Computed values

r2SCAN gives H replacing O in the TaN(001) / a-HfO₂ / TaN(001) stack with 4.8 O atoms per nm² in excess (at interface 1, 1.9 Å away from the last atomic plane of the electrode, bonded to 2×Hf and 1×Ta, 8.0×10¹³ cm⁻²) (remark: one site in one model; the defect moves or rebonds away from this site; only its sign was checked against measurements) a ΔΦB,n (> 0 when the effective work function increases) of 0.07 eV. r²SCAN+rVV10 predicts that the etch step NF3(g) → F (on 2 Cu) + NF2 (on 3 Cu) (NF3 breaking its N-F bond) on bare Cu(100) (1.01 nm² cell) (remark: not checked against measurements) has an intrinsic barrier from the adsorbed state of 0.15 eV, an energy of the transition state relative to the isolated reactants of -0.13 eV, an Ea,rev of 2.50 eV and a max_(i<j) (Ej − Ei) along the reaction path of 0.15 eV. r2SCAN gives a B substitutional on Si in β-Si₃N₄ [P6₃/m, hexagonal] (defect charge of -1) an off-centre shift of boron relative to the lattice site of 0.02 angstrom. ωB97M-V//r²SCAN+rVV10 predicts that GaEt3 adsorbed on α-cristobalite SiO2(101) with 4.9 Si-CH3 per nm² (coverage 0.61 × 10¹⁴ cm⁻², molecular state) (remark: not checked against measurements) has a ΔE_ads (negative means binding) of -0.62 eV. HSE06 gives N on O's site in cubic Y2O3 [Ia-3] (in its lowest form at each charge) (remark: not checked against measurements) a relaxation volume in charge state +2 with the Fermi level at the valence band maximum of 5.5 Å³ and a relaxation volume of the defect with charge +2, electron chemical potential at the CBM of 14.8 Å³. r²SCAN+rVV10 predicts that the removal of one surface atom as HfCl4(g) on aminated m-HfO₂(001) surface with 3.8 bridging NH₂ and 3.8 bridging OH groups per nm², following uptake of 5.7 HCl molecules per nm² (1.05 nm² supercell) (remark: not checked against measurements; a rebuilt layer, which a real surface needn't reach; an upper bound; the starting surface has a lower form) has a ΔE_removal at the most favorable site found, with any ligands drawn from the surface of 4.88 eV. r2SCAN predicts that B hopping between interstitial positions in CuAl₂ [I4/mcm, tetragonal] (highest-lying saddle-point configuration for boron migration in the [001] direction, with 4 Al and 2 Cu beside the migrating atom) has a lower vibrational energy ħω of B perpendicular to the migration path (host atoms fixed) of 62 meV and a higher B vibrational frequency ħω normal to the jump path in a rigid host lattice of 76 meV. LC-ωPBE-D3(BJ)/SMD//B3LYP-D4 with no outer waters predicts that the aqueous equilibrium [AuI2]⁻ + I⁻ ⇌ [AuI3]²⁻ (remark: the same calculation in ωB97M-V/SMD missed its lab check; the method's mean absolute error on like measurements is 8.8 log units) has a log10 of the complex formation constant at 25 °C of -5.2. binary-encounter-Bethe (BEB) theory on Hartree-Fock orbitals with an ωB97M-V threshold gives gaseous SnMe(NH2)3 (name: triamido(methyl)tin) (remark: not checked against measurements) a total electron ionization (EI) cross-section maximum of 14.3 Å² and an electron impact energy at maximum σ_ion of 74 eV. r²SCAN-D4//ωB97X-D3(BJ) predicts that the reactant complex of the gas-phase ligand exchange WH2Cp2 + Al(CH3)2Cl → WHCp2Cl + AlH(CH3)2 (singlet) (remark: not checked against measurements) has an enthalpy relative to the separated reactants at 298 K of -83.7 kJ/mol. transition-state theory on rev-vdW-DF2//r²SCAN+rVV10 gives (1-ethyl-1,4-cyclohexadiene)(ethylbenzene)ruthenium adsorbed on amorphous Al₂O₃ with 7.2 OH per 100 Å² of surface (surface cell area 1.11 nm²) (remark: not checked against measurements; one patch of a glass that a learned potential made; the slab has a lower form) an Arrhenius activation energy of molecular desorption at 250 °C of 0.94 eV, a lg(k_des/s⁻¹), molecular desorption, T = 150 °C of 7.4, a lg(k_des/s⁻¹), molecular desorption, T = 250 °C of 9.6, a lg(k_des/s⁻¹), molecular desorption, T = 350 °C of 11.0 and a lg(k_des/s⁻¹), molecular desorption, T = 450 °C of 12.0. ωB97M-V/SMD//B3LYP-D4 with no outer waters predicts that the aqueous [BiF₃(H₂O)₂] complex (distorted square-based pyramid, 2S+1 = 1) has a HOMO energy level (E_HOMO) of -10.998 eV, an E_LUMO (possibly a diffuse state) of 0.821 eV, an implicit-solvent free energy of solvation of -170.5 kJ/mol and a dipole moment of 11.60 D. PBEsol predicts that Co at the Σ5 (310)[001] symmetric tilt grain boundary in fcc Rh (substituting for Rh, 1.09 solute atoms per nm²) has a magnetic moment of the Co solute of 1.60 μ_B. transition-state theory on r²SCAN+rVV10 predicts that the etch step (*Ge)(*Si)SiF2 + HF(g) → (*Ge)SiF3 + *SiH (HF breaking the Si-Si back bond; once the site has reacted with 1 HF) on Si0.5Ge0.5(100)-(2×1), with one H on each dimer atom (at the Si that starts bonded to F at 1.60, F at 1.61, Si at 2.35 and Ge at 2.39 Å, whose 2.35 Å bond breaks, 1.22 nm² cell) (remark: this method missed its lab check on barriers; one random arrangement of the alloy) has a log10 of the elementary-step rate per free surface site in s⁻¹ from the gas at p = 1 Torr and T = 25 °C of -15.3, a log10 of the elementary-step rate per free surface site in s⁻¹ from the gas at p = 1 Torr and T = 250 °C of -7.5, a log10 of the elementary-step rate per free surface site in s⁻¹ from the gas at p = 1 Torr and T = 600 °C of -3.2, a log10 of the elementary-step rate constant in s⁻¹ from the adsorbed state at T = 25 °C of -10.3, a log10 of the elementary-step rate constant in s⁻¹ from the adsorbed state at T = 250 °C of -0.7 and a log10 of the elementary-step rate constant in s⁻¹ from the adsorbed state at T = 600 °C of 4.4. scalar-relativistic r²SCAN predicts that a free pair of neutral chlorine and copper atoms (lowest-energy spin-unrestricted solution found) has an expectation value of the total spin-squared operator S² at r = 0.5 Å of 0.00, an expectation value of the total spin-squared operator S² at r = 0.6 Å of 0.00, an expectation value of the total spin-squared operator S² at r = 0.7 Å of 0.00, an expectation value of the total spin-squared operator S² at r = 0.8 Å of 0.00, an expectation value of the total spin-squared operator S² at r = 0.9 Å of 0.00 and an expectation value of the total spin-squared operator S² at r = 1 Å of 0.00. r²SCAN+rVV10 predicts that a Bi substitutional on B in h-BN [P6₃/mmc, hexagonal] has a dNN(Bi–N) at q = +1 of 2.11 angstrom, an off-center displacement of Bi (charge state +1) of 1.04 angstrom, a dNN(Bi–N) at q = 0 of 2.09 angstrom, an off-center displacement of Bi (charge state 0) of 0.94 angstrom, a dNN(Bi–N) at q = -2 of 2.16 angstrom and an off-center displacement of Bi (charge state -2) of 1.18 angstrom.